compound & system & method & remark & result \\
\hline
underdense amorphous InGaZnO$_4$ of density 4.75 g/cm³ & Zn atom (with a share of the trapped electrons; neighbours O at 1.83 and 1.87 Å; nearest metal In at 2.59 Å; 2.25 Å from the defect) at an O vacancy (charge 0; the missing O was bonded to 2 In and 1 Zn; nearest metals In at 1.8 Å, Zn at 2.2 Å, In at 2.5 Å, Ga at 3.3 Å and In at 3.6 Å) & LAK on r2SCAN geometries & such values missed their lab check; a learned potential made the glass; includes a lasting rearrangement of the glass; the sign means little, as η is near 1 & quadrupole coupling C_Q of ⁶⁷Zn 44.4 MHz; field-gradient asymmetry η 0.89 \\
amorphous In-Ga-Zn oxide (In:Ga:Zn = 3:1:2) & Zn atom (bonded to 4 O; 3.85 Å from the defect) at an O vacancy holding one H (charge +1; as H on metal; the missing O was bonded to 3 In and 1 Zn; nearest metals Zn at 1.7 Å, In at 2.2 Å, In at 2.5 Å, In at 2.6 Å and In at 3.4 Å) & LAK on r2SCAN geometries & such values missed their lab check; a learned potential made the glass; includes a lasting rearrangement of the glass & quadrupole coupling C_Q of ⁶⁷Zn -33.7 MHz \\
a-InZnO (In:Zn = 1:3) & Zn atom (bonded to 4 O; 3.62 Å from the defect) at an O vacancy holding one H (charge -1; as H on metal; the missing O was bonded to 3 In and 1 Zn; nearest metals In at 1.7 Å, Zn at 2.0 Å, Zn at 2.2 Å, Zn at 2.7 Å and Zn at 3.0 Å) & LAK on r2SCAN geometries & such values missed their lab check; a learned potential made the glass; it may ionize in a larger cell; metals trap two of the electrons, and in HSE06 such forms are almost never as stable as charge +1 & quadrupole coupling C_Q of ⁶⁷Zn 13.4 MHz \\
amorphous Ga-Zn oxide (Ga:Zn = 1:2) & Zn atom (bonded to 4 O at 1.94 to 1.98 Å), defect-free, quenched sample 2 & r²SCAN & such values missed their lab check; a learned potential made the glass & quadrupole coupling C_Q of ⁶⁷Zn -22.0 MHz; field-gradient asymmetry η 0.59 \\
non-crystalline In–Ga–Zn oxide with [In]:[Ga]:[Zn] = 1:2:1 & Zn atom (bonded to 5 O; 2.73 Å from the defect) at interstitial H (charge -1; as a hydroxyl; nearest metals Zn at 2.4 Å, Ga at 2.5 Å, Zn at 2.6 Å, Ga at 2.7 Å and Zn at 2.7 Å) & r²SCAN & such values missed their lab check; a learned potential made the glass; it may ionize in a larger cell; metals trap two of the electrons, and in HSE06 such forms are almost never as stable as charge +1 & quadrupole coupling C_Q of ⁶⁷Zn 15.9 MHz; field-gradient asymmetry η 0.30 \\
a-InZnO (In:Zn = 1:5) & Zn atom (bonded to 4 O at 1.94 to 2.10 Å), defect-free quenched configuration #2 & LAK on r2SCAN geometries & such values missed their lab check; a learned potential made the glass; the sign means little, as η is near 1 & quadrupole coupling C_Q of ⁶⁷Zn -14.6 MHz \\
non-crystalline In–Ga–Zn oxide with [In]:[Ga]:[Zn] = 1:1:4 & Zn atom (bonded to 4 O at 1.95 to 2.07 Å), defect-free quenched configuration #4 & r2SCAN with semicore states & such values missed their lab check; a learned potential made the glass; the sign means little, as η is near 1 & quadrupole coupling C_Q of ⁶⁷Zn -16.7 MHz \\
non-crystalline In–Ga–Zn oxide with [In]:[Ga]:[Zn] = 2:1:2 & Zn atom (bonded to 5 O; 2.95 Å from the defect) at an O vacancy holding one H (charge +1; as H on metal; the missing O was bonded to 2 Ga and 1 Zn; nearest metals Ga at 1.8 Å, Zn at 2.1 Å, Ga at 2.3 Å, Zn at 2.9 Å and In at 3.2 Å) & HSE06 on r2SCAN geometries & such values missed their lab check; a learned potential made the glass & quadrupole coupling C_Q of ⁶⁷Zn -18.8 MHz \\
a-GaZnO (Ga:Zn = 1:1) & Zn atom (bonded to 4 O; 3.90 Å from the defect) at interstitial H (charge -1; as a hydroxyl; nearest metals Zn at 2.5 Å, Ga at 2.6 Å, Zn at 2.6 Å, Zn at 2.6 Å and Zn at 2.6 Å) & LAK on r2SCAN geometries & such values missed their lab check; a learned potential made the glass; it may ionize in a larger cell; metals trap two of the electrons, and in HSE06 such forms are almost never as stable as charge +1; includes a lasting rearrangement of the glass & quadrupole coupling C_Q of ⁶⁷Zn -29.7 MHz \\
non-crystalline In–Ga–Zn oxide with [In]:[Ga]:[Zn] = 1:1:2 & Zn atom (bonded to 4 O at 1.94 to 2.05 Å), defect-free quenched configuration #1 & r2SCAN with semicore states & such values missed their lab check; a learned potential made the glass & quadrupole coupling C_Q of ⁶⁷Zn 18.8 MHz \\
a-InZnO (In:Zn = 1:1) & Zn atom (bonded to 4 O and 1 H; to 4 O without the defect; 1.81 Å from the defect) at interstitial H (charge -1; as H on metal; nearest metals Zn at 1.7 Å, Zn at 1.8 Å, In at 2.8 Å, Zn at 2.9 Å and Zn at 3.1 Å) & r²SCAN & such values missed their lab check; a learned potential made the glass; usually not the lowest form at this charge & quadrupole coupling C_Q of ⁶⁷Zn 21.9 MHz; field-gradient asymmetry η 0.44 \\
non-crystalline In–Ga–Zn oxide with [In]:[Ga]:[Zn] = 5:1:3 & Zn atom (bonded to 4 O; 3.71 Å from the defect) at an O vacancy holding one H (charge +1; as H on metal; the missing O was bonded to 3 In and 1 Zn; nearest metals Zn at 1.8 Å, In at 2.2 Å, In at 2.3 Å, In at 2.5 Å and In at 3.6 Å) & HSE06 on r2SCAN geometries & such values missed their lab check; a learned potential made the glass & quadrupole coupling C_Q of ⁶⁷Zn 18.5 MHz \\